ordered Hf0.5Ti0.5GeSi [F222, #22]
functional: GGA-PBE
mean density of states in a window of roughly ±0.2 eV centred on E_F: 0.337 states/eV per atom

Ir3Rh [I4/mmm, #139]
functional: GGA-PBE
mean density of states in a window of roughly ±0.2 eV centred on E_F: 0.995 states/eV per atom
Fermi-surface average of v_F: 5.615 10⁵ m/s

WMoNi4 [C2/m], (100) surface, 11.4 Å film
functional: GGA-PBEsol
mean density of states in a window of roughly ±0.2 eV centred on E_F: 0.964 states/eV per atom

MoN [P63/mmc, #194], (10-10) surface plane, 7.4 Å film
functional: GGA-PBEsol
mean density of states in a window of roughly ±0.2 eV centred on E_F: 0.602 states/eV per atom

LaIrSi3 [I4mm], (100) surface, 6.4 Å film
functional: GGA-PBE
mean density of states in a window of roughly ±0.2 eV centred on E_F: 0.367 states/eV per atom

NaAlSi [P4/nmm, #129]
functional: RPBE
mean density of states in a window of roughly ±0.2 eV centred on E_F: 0.131 states/eV per atom

C49 HfSi2, (001) surface plane, 3.7 Å film
functional: PW91
mean density of states in a window of roughly ±0.2 eV centred on E_F: 0.614 states/eV per atom

ZrNi, (001) film, about 8 Å thick, with Pt for the outermost Ni
functional: r2SCAN meta-GGA
mean density of states in a window of roughly ±0.2 eV centred on E_F: 0.824 states/eV per atom